Calculated properties

At the r²SCAN + spin-orbit coupling + Boltzmann transport with a constant mean free path level, Y3Ru (Pnma) (r2SCAN structure, axes c < a < b) (remark: the same calculation in r2SCAN missed its lab check) shows an ordinary Hall coefficient for B ∥ a and ω_cτ ≪ 1 at 295 K (R_H < 0 for electrons) of -5.73 ×10⁻¹⁰ m³/C, an ordinary R_H at 295 K (H ∥ b, low-field limit, negative if electron-like) of -8.74 ×10⁻¹⁰ m³/C, a low-field ordinary Hall coefficient R_H at 295 K for B ∥ c of 4.95 ×10⁻¹⁰ m³/C and a directional mean of the ordinary Hall coefficient for ω_cτ ≪ 1 at 295 K (R_H < 0 for electrons) of -3.17 ×10⁻¹⁰ m³/C.

At the ωB97M-V/C-PCM//B3LYP-D4 level, aqueous-phase Si–H hydrolysis of Si(OH)F₂-H by H2O (associative reaction in pure water with 3 more waters included explicitly, alternative to the lowest route found) (remark: this method missed its lab check) shows an effective activation Gibbs energy at 25 °C (maximum rise above the lowest preceding minimum, reactants included) of 87.2 kJ mol⁻¹.

At the rev-vdW-DF2 level, Ru in place of one Si atom in the top plane of the Si-terminated ZrSi2(021) surface (axes c < a < b) (remark: this method missed its lab check on pure metals) shows a formation energy of substitutional Ru on the Si site (referenced to the elemental solids) of 1.66 eV and a segregation energy relative to the equivalent site 5.6 Å below the surface (negative if this site is favored) of -0.13 eV.

At the DFT-r2SCAN level, a Zn atom (bonded to 4 O; 3.94 Å from the defect) at interstitial H (charge +1; as a hydroxyl; nearest metals Ga at 2.3 Å, Ga at 2.7 Å, Zn at 2.7 Å, In at 2.8 Å and Zn at 3.0 Å) in non-crystalline InGaZnO₄ formed by cooling at 270 kelvin per picosecond (remark: such values missed their lab check; a learned potential made the glass) shows a ⁶⁷Zn quadrupole coupling C_Q (eQV_zz/h) of -24.6 MHz and an electric-field-gradient (EFG) asymmetry η of 0.48.